Compound & Symmetry & Case & Theory & Remark & Result & measured \\
\hline
La6P3As2Bi & P-1 & - & DFT-r2SCAN & - & a-axis lattice constant 4.373 angstrom; lattice parameter b 8.819 angstrom; length of lattice vector c 9.825 angstrom & - \\
Cd5 Mg1 Se6 & R3 & Te dopant on a Se site (site 2 of 4), on 1 of 12 sublattice sites & DFT-r2SCAN & - & a-axis lattice constant 7.522 angstrom; length of lattice vector c 21.26 angstrom; average of the 4 shortest interatomic distances from the doping site 2.801 angstrom; volume change per atom 1.717 % & - \\
C4 Nb1 Si2 W1 & P3m1 & - & DFT-r2SCAN & - & a-axis lattice constant 3.146 angstrom; length of lattice vector c 11.06 angstrom & - \\
PbCdSeTe & P1 & Al substituting for Pb (next to 3 Se), 1 in 9 & rVV10 & - & a-axis lattice constant 4.554 angstrom; lattice parameter b 10.21 angstrom; length of lattice vector c 9.986 angstrom; average of the 3 shortest interatomic distances from the doping site 2.381 angstrom; volume change per atom 1.155 % & - \\
Au2 Ga1 Sr1 & P6₃/mmc & Cd dopant on an Au site, on 1 of 16 sublattice sites & DFT-r2SCAN & - & a-axis lattice constant 4.532 angstrom; length of lattice vector c 10.65 angstrom; average of the 10 shortest interatomic distances from the doping site 3.078 angstrom; volume change per atom 0.518 % & - \\
K1 N2 Ta1 & I4̄2d & - & DFT-HSE06 & - & a-axis lattice constant 5.838 angstrom; length of lattice vector c 8.673 angstrom; ρ_calc 5.574 g/cm^3; mean distance to the closest neighbouring atom 2.175 angstrom; shortest interatomic distance d_min 1.930 angstrom & - \\
hexagonal BaTiO₃ & - & - & DFT-PBEsol & - & a-axis lattice constant 5.687 angstrom; length of lattice vector c 13.88 angstrom & a = 5.724, c = 13.965 Å (6H perovskite) \\
Bi2 Ca1 P2 Pt7 & I4/mmm & - & DFT-r2SCAN & - & a-axis lattice constant 3.985 angstrom; length of lattice vector c 29.39 angstrom & - \\
Nb3Cr3C & Fd-3m & Hf substituting for Nb, 1 in 12 & DFT-r2SCAN & - & a-axis lattice constant 11.52 angstrom; average of the 2 shortest interatomic distances from the doping site 2.224 angstrom; volume change per atom 0.663 % & - \\
HgZn2Te3 & Cc & - & DFT-r2SCAN & - & a-axis lattice constant 7.658 angstrom; lattice parameter b 13.30 angstrom; length of lattice vector c 7.652 angstrom & - \\
Al1 O6 Sc3 & R3̄ & S dopant on an O site (site 2 of 2), on 1 of 24 sublattice sites & DFT-HSE06 & - & a-axis lattice constant 8.721 angstrom; length of lattice vector c 10.27 angstrom; average of the 4 shortest interatomic distances from the doping site 2.414 angstrom; volume change per atom 2.544 % & - \\
Ca2PtPdSn4 & Amm2 & - & DFT-r2SCAN & - & a-axis lattice constant 7.458 angstrom; lattice parameter b 4.429 angstrom; length of lattice vector c 11.21 angstrom & - \\
Rh2O3(II)-type Fe2O3 & Pbcn & P substituting for O (site 1 of 2), 1 in 24 & DFT-r2SCAN & doubtful: the run may have ended in a false, metastable or unconverged electronic or spin state & a-axis lattice constant 7.293 angstrom; lattice parameter b 5.096 angstrom; length of lattice vector c 5.308 angstrom; average of the 4 shortest interatomic distances from the doping site 2.109 angstrom; volume change per atom -1.595 % & - \\
Nb2 O6 Sc1 & P2₁/c & - & DFT-r2SCAN & - & a-axis lattice constant 7.874 angstrom; lattice parameter b 4.772 angstrom; length of lattice vector c 5.692 angstrom; ρ_calc 5.086 g/cm^3; mean distance to the closest neighbouring atom 1.985 angstrom; cell angle beta (conventional cell) 93.93 deg & - \\
RhCu3 & I4/mmm & Li substituting for Cu (site 1 of 2), 1 in 24 & DFT-r2SCAN & - & a-axis lattice constant 3.693 angstrom; length of lattice vector c 7.127 angstrom; average of the 12 shortest interatomic distances from the doping site 2.583 angstrom; volume change per atom 0.009 % & - \\
Ag6 Ba1 P2 & P4/mmm & - & DFT-r2SCAN & - & a-axis lattice constant 4.306 angstrom; length of lattice vector c 9.823 angstrom & - \\